{"formula": "Y2HfGa2", "sg": "P4/mbm", "case": "(100) surface, 7.3 Å slab", "xc": "hybrid DFT (HSE06)", "remark": "doubtful: it includes the strain energy of another functional's geometry", "surface energy per unit area [J/m²]": 1.73}
{"formula": "lithia", "sg": "P42/mnm", "case": "(001) surface, 4.6 Å slab", "xc": "PET-OMAD-S (machine-learned potential)", "surface energy per unit area [J/m²]": 1.29}
{"formula": "Mg2CdHgSe4", "sg": "P3m1", "case": "(11-20) surface, 8.6 Å slab", "xc": "hybrid DFT (HSE06)", "surface energy per unit area [J/m²]": 0.31}
{"formula": "Mo4Cr3", "sg": "I4/mmm", "case": "(100) surface, 6.0 Å slab", "xc": "HISS", "remark": "doubtful: it includes the strain energy of another functional's geometry", "surface energy per unit area [J/m²]": 3.72}
{"formula": "AgAl5", "sg": "P-3m1", "case": "(10-10) surface, 12.4 Å slab", "xc": "mBEEF", "remark": "doubtful: it includes the strain energy of another functional's geometry", "surface energy per unit area [J/m²]": 0.91}
{"formula": "Heusler ScPd2Sn", "case": "(110) surface, 6.9 Å slab", "xc": "DFT (r2SCAN)", "surface energy per unit area [J/m²]": 1.20}
{"formula": "PtGeSb", "sg": "P21/c", "case": "(001) surface, 8.8 Å film", "xc": "hybrid DFT (HSE06)", "remark": "doubtful: it includes the strain energy of another functional's geometry", "surface energy per unit area [J/m²]": 0.99}
{"formula": "AcTlSe2", "sg": "R-3m", "case": "(11-20) surface, 13.5 Å film", "xc": "BEEF-vdW", "remark": "doubtful: it includes the strain energy of another functional's geometry", "surface energy per unit area [J/m²]": 0.58}
{"formula": "CaPtAl", "sg": "P-62m", "case": "(10-10) surface, 17.8 Å slab", "xc": "DFT-PBEsol", "surface energy per unit area [J/m²]": 1.12}
{"formula": "MgCu2", "sg": "P63/mmc", "case": "(10-10) surface, 4.3 Å slab", "xc": "DFT (r2SCAN)", "surface energy per unit area [J/m²]": 1.29}
{"formula": "Au4Ag", "sg": "C2/m", "case": "(110) surface, 3.4 Å slab", "xc": "SevenNet-l3i5 (machine-learned potential)", "remark": "doubtful", "surface energy per unit area [J/m²]": 0.83}
{"formula": "Mg3Sc4Ru", "sg": "P4/mmm", "case": "(110) surface, 4.5 Å film", "xc": "DFT-PBEsol", "surface energy per unit area [J/m²]": 1.22}
{"formula": "CoNiCu", "sg": "P4/nmm", "case": "(100) surface, 6.2 Å slab", "xc": "DFT-PBEsol", "surface energy per unit area [J/m²]": 2.50}
{"formula": "La6IrCo", "sg": "R-3", "case": "(10-10) surface, 7.8 Å slab", "xc": "hybrid DFT (HSE06)", "remark": "doubtful: it includes the strain energy of another functional's geometry", "surface energy per unit area [J/m²]": 0.59}
{"formula": "YPdAuIn", "sg": "F-43m", "case": "(110) surface, 9.6 Å slab", "xc": "hybrid DFT (HSE06)", "remark": "doubtful: it includes the strain energy of another functional's geometry", "surface energy per unit area [J/m²]": 1.04}
{"formula": "SrMgAu", "sg": "Pnma", "case": "(001) surface, 13.4 Å slab", "xc": "DFT (LDA)", "remark": "doubtful: it includes the strain energy of another functional's geometry", "surface energy per unit area [J/m²]": 1.04}
{"formula": "NiAgCu2Al6", "sg": "Cm", "case": "(010) surface, 8.2 Å film", "xc": "DFT-PBEsol", "surface energy per unit area [J/m²]": 1.25}
{"formula": "SrMgH4", "sg": "Cmc21", "case": "(010) surface, 19.9 Å slab", "xc": "DFT (LDA)", "remark": "doubtful: it includes the strain energy of another functional's geometry", "surface energy per unit area [J/m²]": 0.44}
{"formula": "NbAuAl", "sg": "I4mm", "case": "(110) surface, 8.4 Å slab", "xc": "PET-MAD-S 1.6 (machine-learned potential)", "surface energy per unit area [J/m²]": 1.64}
{"formula": "HfNb2Ga2", "sg": "P4/mbm", "case": "(100) surface, 10.5 Å slab", "xc": "vdW-DF-C09", "remark": "doubtful: it includes the strain energy of another functional's geometry", "surface energy per unit area [J/m²]": 2.88}
{"formula": "V4Mo5", "sg": "I4/mmm", "case": "(110) surface, 12.9 Å slab", "xc": "r2SCAN+SOC", "remark": "doubtful: it includes the strain energy of another functional's geometry", "surface energy per unit area [J/m²]": 2.85}
{"formula": "Ag2CrGaF8", "sg": "Cmmm", "case": "(010) surface, 11.4 Å slab", "xc": "DFT (LDA)", "remark": "doubtful: it includes the strain energy of another functional's geometry", "surface energy per unit area [J/m²]": 0.18}
{"formula": "sodium monouranate", "sg": "Pbam", "case": "(100) surface, 8.5 Å slab", "xc": "DFT (r2SCAN)", "surface energy per unit area [J/m²]": 0.59}
{"formula": "Hf6GaBi2", "sg": "P-62m", "case": "(10-10) surface, 13.1 Å slab", "xc": "hybrid DFT (HSE06)", "remark": "doubtful: it includes the strain energy of another functional's geometry", "surface energy per unit area [J/m²]": 1.49}
{"formula": "BaSrPt", "sg": "P3m1", "case": "(11-20) surface, 6.6 Å film", "xc": "SevenNet-0 (machine-learned potential)", "surface energy per unit area [J/m²]": 0.35}
{"formula": "Pt2GeBi", "sg": "Pbcm", "case": "(010) surface, 10.9 Å slab", "xc": "DFT (r2SCAN)", "remark": "doubtful: it includes the strain energy of another functional's geometry", "surface energy per unit area [J/m²]": 0.72}
{"formula": "MgZr3Co2", "sg": "P4/mmm", "case": "(101) surface, 5.9 Å film", "xc": "EAM (force field)", "surface energy per unit area [J/m²]": 1.76}
{"formula": "ScPtAgIn", "sg": "F-43m", "case": "(110) surface, 11.6 Å slab", "xc": "DFT-PBEsol", "surface energy per unit area [J/m²]": 1.23}
{"formula": "SrSc4Zn5", "sg": "P4/mmm", "case": "(110) surface, 9.6 Å slab", "xc": "hybrid DFT (HSE06)", "remark": "doubtful: it includes the strain energy of another functional's geometry", "surface energy per unit area [J/m²]": 1.11}
{"formula": "CaCuO2", "sg": "Cmcm", "case": "(001) surface, 3.8 Å slab", "xc": "r2SCAN+D3(BJ)-ATM", "remark": "doubtful: it includes the strain energy of another functional's geometry", "surface energy per unit area [J/m²]": 1.28}
{"formula": "Ba2MgAu6Al", "sg": "R-3m", "case": "(10-10) surface, 7.9 Å film", "xc": "DFT (r2SCAN)", "surface energy per unit area [J/m²]": 0.72}
{"formula": "SrCu", "sg": "R-3m", "case": "(11-20) surface, 6.4 Å slab", "xc": "DFT-PBEsol", "surface energy per unit area [J/m²]": 0.70}